crystal, symmetry, theory, remark, energy of mixing from Li2RhGa and Li2RhAl in the F-43m structure [meV/atom]
Li₈Rh₄Al₃Ga, No. 215, WC, doubtful: it includes the strain energy of another functional's geometry, -0.786